formula; symmetry; theory; isolated monolayer bandgap (HSE06) [eV]
hexagonal indium sesquiselenide; P63mc, No. 186; HSE06 hybrid DFT; 1.05